Crystal & Space group & System & Method & Remark & Result & experiment \\
\hline
SnGeSi & P3m1 & Si-site B (B_Si) (next to 1 Ge and 3 Si), 12.5% B-doped & r2SCAN & - & cell length a 4.090 angstrom; length of lattice vector c 10.26 angstrom; ⟨d_NN⟩ (dopant site, 4-fold coordination) 2.203 angstrom; volume change per atom -3.479 % & - \\
InAg₃Au & Cm & - & LAK & - & N(E) within ~0.4 eV of E_F 0.269 states/eV per atom & - \\
beta-AuSe(010) slab & - & 3.8 Å thick film & PET-OMAD-S (machine-learned potential) & - & surface formation energy 0.60 J m⁻² & - \\
TaScO₄ & Cmmm & - & PBEsol & - & volume per atom 11.8 A^3/atom & - \\
Zr4MnAl7 & Amm2 & - & PBEsol & - & volume per atom 17.1 A^3/atom & - \\
Al₂Zn₃O₆ & Cm & - & HSE06 & - & calculated band gap 3.31 eV & - \\
B2Al3P4As & R3m & neutral P vacancy (site 3 of 4), 40-atom cell, from the pure elements & PBEsol & - & formation energy E_f 3.07 eV & - \\
GaP & R-3m & (11-20) surface, 7.8 Å film & PBE0@PBE & - & calculated band gap 2.26 eV & bulk GaP (phase not stated): band gap 2.2 eV (indirect, at 0 or 4 K) \\
fluorite-type CoSi₂ & - & Si-site Ge (Ge_Si), 6.25% Ge-doped & revPBE & - & N(E) within ~0.4 eV of E_F 0.356 states/eV per atom & - \\
ThRh2Si2 & I4/mmm & Bi substituting for Si, 1 in 10 & PBEsol & - & N(E) within ~0.4 eV of E_F 0.560 states/eV per atom & - \\
MgCa(112̄0) slab & R3̄m & 11.1 Å thick film & PBE & - & N(E) within ~0.2 eV of E_F 1.013 states/eV per atom & - \\
Cu₂Ag(101̄0) slab & P3̄m1 & 11.7 Å thick film & LDA & doubtful: it includes the strain energy of another functional's geometry & surface formation energy 1.37 J m⁻² & - \\
Sc₂LaS₄I & P4/mmm & neutral Sc vacancy defect (v_Sc), 32-atom simulation cell, with respect to the elemental phases & SevenNet-l3i5 (machine-learned potential) & - & formation energy E_f 5.94 eV & - \\
BiSbTe₃ & P2/m & Bi-site Pb (Pb_Bi), 12.5% Pb-doped & PBE+D3(BJ) & - & cell length a 7.525 angstrom; b-axis length 4.297 angstrom; length of lattice vector c 10.40 angstrom; ⟨d_NN⟩ (dopant site, 6-fold coordination) 3.186 angstrom; volume change per atom -0.004 % & - \\
TiHfSi₂ & Pmc2₁ & - & PBEsol & - & formation energy per atom -0.85 eV atom⁻¹ & - \\
NbBiO₄ & I4₁/amd & - & WC & doubtful: it includes the strain energy of another functional's geometry & formation energy per atom -2.08 eV atom⁻¹ & - \\
CrO₃ & Ama2 & Cr-site Ta (Ta_Cr), 12.5% Ta-doped & MS2 & - & total magnetization of the cell 1 μ_B; largest atomic spin magnetic moment 0.589 μ_B & - \\
ThCr2Si2-type Ir₂YSi₂(100) slab & - & 10.0 Å thick film & PBE & - & work function Φ 4.38 eV & - \\
MgBrI & - & I-site Te (Te_I) in a sheet, 1/12 substitution & PBEsol & - & cell length a 3.960 angstrom; thickness t measured between outermost atomic centres 3.333 angstrom; ⟨d_NN⟩ (dopant site, 3-fold coordination) 2.872 angstrom; per-atom area change ΔA/A_0 -1.163 % & - \\
LiNaGe₂Si₂N₆ & Cm & - & PET-OMAD-S (machine-learned potential) & - & formation energy per atom -0.78 eV atom⁻¹ & - \\
W2Cr2P3N & P3m1 & - & PBE & - & formation energy per atom -0.27 eV atom⁻¹ & - \\
Bi₃Ca₈SbO₂ & Amm2 & - & LDA & - & reciprocal of the direction-averaged inverse hole effective mass 0.194 m_0; Ca₄Sb₂O–Ca₄Bi₂O mixing energy (I4/mmm endmembers as reference) 0.509 meV atom⁻¹ & - \\
NiIrTi₂Ge₂(100) slab & Pmn2₁ & 5.8 Å thick film & PET-OMat-S (machine-learned potential) & - & surface formation energy 1.89 J m⁻² & - \\
NiPtSi₂(010) slab & Pmn2₁ & 16.2 Å thick film & PW91 & - & work function Φ 4.93 eV & - \\